Within HSE06, a neutral Ru-on-Si antisite in Ru5Si3 in P63/mcm (32-atom cell) is found to have an average DOS within approximately ±0.4 eV of the Fermi level of 0.474 states/eV per atom. Within SCAN+rVV10, Al₄CuRh₃ in #47 is found to have an average DOS within approximately ±0.4 eV of the Fermi level of 0.343 states/eV per atom.